Within CCSD(T)//ωB97X-D3(BJ), the gas-phase ion-pair dissociation e⁻ + AlH(NiPr₂) → Al(NiPr₂)⁺ + H⁻ + e⁻ (remark: not checked against measurements) is found to have a thermochemical threshold energy at 0 K of 8.53 eV.
Within r2SCAN on HSE06 geometries, technetium at the titanium position in tetragonal O₃SrTi (charge +2, spin 1/2, about C1 symmetry, nucleus: O with 1 Ti at 1.96 Å, 1 Tc at 1.98 Å and 2 Sr at 2.73 to 2.75 Å, 1.98 Å from the atom with the most spin) (remark: some of the distortion may be the host's own) is found to have a quadrupole coupling eQVzz/h of ¹⁷O of -2.69 MHz and a net spin on the atom (in its Voronoi cell) of 0.051 electrons.
A surface Co atom (bonded to 9 Co, and to Co of the adsorbate; level with the adsorbate-free surface's top heavy atom; one of 3 alike) beside the adsorbed product of the step Co(C5H5)(CO)* → Co(C5H5)* + CO* (earlier: CoCp(CO)2 dissociates at its bond to CO) on bare Co(0001) (coverage 1.19 per nm²) was studied in r2SCAN+rVV10 (remark: the product may have lower forms), where its shortest bond length Co-Co equals 2.39 Å, its longest bond length Co-Co equals 2.58 Å and its bond length Co-Co (to the adsorbate) equals 2.28 Å.
Within r2SCAN with HSE06 band edges, manganese at the zinc position in SeZn (Δμi = 0 for all elements, relative to the elemental phases) (remark: not checked against measurements) is found to have a formation energy with Fermi level in mid gap of -0.21 eV and a most stable charge with Fermi level in mid gap of 0.00 e.
Within RPBE, Pt diffusion along the coincidence interface of Rh(111) with Ti-terminated TiN(111) (matched at 16:13 surface cells, rotated by 13.9°, TiN strained by -0.4% and -0.4%) (remark: the same calculation in r2SCAN missed its lab check; an idealized interface; metastable, as the host can rebuild around the defect) is found to have a migration barrier of the pair of substitutional Pt and a vacancy on Rh sites (along [-101]) of 1.73 eV and a migration barrier of the pair of substitutional Pt and a vacancy on Rh sites (along [1-21]) of 1.73 eV.
decomposition of CH₃CH* to CH₃* + CH* on D0₂₃-structured (I4/mmm) ZrAl₃(110) with Al termination was studied in RPBE//rev-vdW-DF2 (remark: not checked against measurements), where its reaction energy (each species adsorbed separately) equals 0.29 eV.
gaseous Si(tBu)Cl2 (name: (tert-butyl)dichlorosilicon) was studied in G0W0@ωB97X-D3(BJ)//ωB97X-D3(BJ) (remark: not checked against measurements), where its binding energy of occupied level 1 (counted from the highest, with levels of like energy grouped) equals 8.5 eV, its binding energy of occupied level 2 (counted from the highest, with levels of like energy grouped) equals 10.7 eV, its binding energy of occupied level 3 (counted from the highest, with levels of like energy grouped) equals 11.1 eV, its binding energy of occupied level 4 (counted from the highest, with levels of like energy grouped) equals 11.7 eV, its binding energy of occupied level 5 (counted from the highest, with levels of like energy grouped) equals 12.1 eV and its binding energy of occupied level 6 (counted from the highest, with levels of like energy grouped) equals 12.3 eV.
Within r2SCAN+rVV10, the reaction Si-O + HBr → Si-Br + H-O of one molecule with one Si-O bond in Si₄O₅N₂ glass (in the transition state, for a 1.66 Å bond chosen as representative, where the Si under attack is bound to 3 O and 1 N and the departing O to 2 Si at 93° to the bond) (remark: a learned potential made the glass; the attacked bond doesn't fully break) is found to have a Bader charge of the attacked Si of 3.18 e, a Bader charge of the leaving O of -1.51 e, a Bader charge of the molecule's Br of -0.56 e and a Bader charge of the transferred H of 0.48 e.